DFT results

Formula & Functional & Valence-band offset (film minus the substrate) [eV] & Conduction-band offset (film minus the substrate) [eV] \\
\hline
cubic Cs$_{2}$GeF$_{6}$(111)/trigonal Pd$_{3}$P$_{2}$S$_{8}$(0001) & r2SCAN+rVV10 with HSE06 band edges & -2.33 & 3.94 \\
tetragonal Sr$_{3}$Ti$_{2}$O$_{7}$(001)/orthorhombic BaCl$_{2}$(001) & r2SCAN+rVV10 with HSE06 band edges & 1.70 & -1.10 \\
Pn-3m SiC2N4(110) on I-42d CuGaSe2(110) & r2SCAN+rVV10 with HSE06 band edges & -3.04 & 1.16 \\
P21 Te2O5(001) on P-3m1 Mg3Sb2(01-11), fit 4 & r2SCAN+rVV10 with HSE06 band edges & -2.50 & 0.320 \\
tetragonal BaMoO$_{4}$(001)/cubic GaAs(100) & r2SCAN+rVV10 with HSE06 band edges & -4.63 & -0.411 \\
orthorhombic CaZrO$_{3}$(010)/tetragonal BaTiO$_{3}$(100) & r2SCAN+rVV10 with HSE06 band edges & -0.530 & 1.82 \\
perovskite YCrO$_{3}$(100)/rhombohedral LaSb$_{5}$O$_{12}$(10$\bar{1}$4) & r2SCAN+rVV10 with HSE06 band edges & 1.50 & 1.23 \\
spinel ZnCr$_{2}$O$_{4}$(100)/cubic AlAs(100), fit 2 & r2SCAN+rVV10 with HSE06 band edges & -1.24 & 1.03 \\